Computed values

| Formula | Symmetry | System | lab value | Theory | Bulk elastic modulus [GPa] |
|---|---|---|---|---|---|
| CuBa2TeO6 | I4/mmm, No. 139 | - | - | DFT (PBEsol) | 97 |
| InGaSe3 | R32 | on the lattice of InGaS3 | - | DFT (r2SCAN) | 139 |
| B3NPAs | P3m1, No. 156 | - | - | DFT (PBEsol) | 182 |
| AlSb | F-43m | - | bulk modulus = 57.3 GPa (4-coordinated) | optB86b-vdW | 52 |
| Cd4S3Te | P3m1 | - | - | MACE-MPA-0 (machine-learned potential) | 43 |
| YInN2 | P4/mmm | - | - | DFT (PBE) | 151 |
| PbGeC2 | P3m1 | on the lattice of PbSiC2 | - | DFT (PBEsol) | 174 |
| ZnGeCS | Pmm2, No. 25 | - | - | DFT (PBEsol) | 112 |